Calculated properties

LDA predicts that TaW3Ir2 (Cmmm) (on the lattice of TaW3Cu2) has a density of states within about 0.2 eV of the Fermi level of 0.599 states/eV per atom.
v2-sregTM predicts that orthorhombic Rh3Zn (Imm2, no. 44) (-1.5% biaxial strain parallel to (100)) has a density of states within about 0.2 eV of the Fermi level of 0.685 states/eV per atom and a mean Fermi velocity of 4.258 10⁵ m/s.
PBEsol gives tetragonal Cu2MnPt (P4/mmm, no. 123) a density of states within about 0.2 eV of the Fermi level of 0.335 states/eV per atom, a mean Fermi velocity of 5.119 10⁵ m/s, a spin polarisation near the Fermi level of -24.24 %, a largest spin moment on one atom of 3.801 μB, a magnetocrystalline anisotropy (positive for an easy axis) of -0.313 meV/atom and a magnetocrystalline anisotropy per volume (positive for an easy axis) of -3.883 MJ/m³.
optB88-vdW predicts that V7Cu (I4/mmm) has a density of states within about 0.2 eV of the Fermi level of 1.273 states/eV per atom.
PBEsol predicts that tetragonal Hf3Rh2Ru (P4/mmm, no. 123) (at 12 GPa) has a density of states within about 0.2 eV of the Fermi level of 0.722 states/eV per atom.
r2SCAN predicts that tetragonal CoPtSi2Sr2 (P-4m2, no. 115) (-0.8% biaxial strain parallel to (001)) has a density of states within about 0.2 eV of the Fermi level of 0.385 states/eV per atom, an energy relative to the unstrained cell of 1.203 meV/atom and a mean in-plane stress, positive in tension of -1.043 GPa.
r2SCAN gives tetragonal AuLaPdSn2 (P4/nmm, no. 129) a density of states within about 0.2 eV of the Fermi level of 0.387 states/eV per atom.
HSE06 predicts that tetragonal LaNd2OSn (P4/mmm, no. 123) (-2% biaxial strain parallel to (001)) (remark: doubtful) has a density of states within about 0.2 eV of the Fermi level of 0.683 states/eV per atom and an energy relative to the unstrained cell of 9.136 meV/atom.
HISS gives Ba2Au2Sn (C2/c) a density of states within about 0.2 eV of the Fermi level of 0.164 states/eV per atom.
optB88-vdW predicts that tetragonal Co4GeMn2Si (P4/mmm, no. 123) has a density of states within about 0.2 eV of the Fermi level of 0.301 states/eV per atom, a spin polarisation near the Fermi level of 97.06 % and a largest spin moment on one atom of 3.040 μB.
PBEsol+D3(BJ) gives tetragonal Cu2LiMg3 (P4/mmm, no. 123) a density of states within about 0.2 eV of the Fermi level of 0.343 states/eV per atom.
r2SCAN predicts that monoclinic Au3Co3Fe (Cm, no. 8) (uniaxially strained by +1.5% along [100]) has a density of states within about 0.2 eV of the Fermi level of 0.579 states/eV per atom, a spin polarisation near the Fermi level of -56.74 %, a largest spin moment on one atom of 3.162 μB, an energy relative to the unstrained cell of 0.710 meV/atom and a uniaxial stress, positive in tension of 0.930 GPa.
HSE06 predicts that orthorhombic Hf2Ta3W3 (Immm, no. 71) (with the lattice vectors of Ta3Nb2W3) has a density of states within about 0.2 eV of the Fermi level of 0.739 states/eV per atom.
HSE06 gives Co2AgAl (P4/mmm) (remark: doubtful: it relaxed to a cell whose proportions differ from the given one's by over 8%) a density of states within about 0.2 eV of the Fermi level of 0.236 states/eV per atom, a spin polarisation near the Fermi level of 7.36 % and a largest spin moment on one atom of 1.907 μB.
PBEsol+SOC predicts that tetragonal BPd2 (I4/mcm, no. 140) has a density of states within about 0.2 eV of the Fermi level of 0.389 states/eV per atom.
PBEsol gives tetragonal PtTi8 (I4/mmm, no. 139) (with the lattice vectors of Hf8Pt) a density of states within about 0.2 eV of the Fermi level of 2.219 states/eV per atom.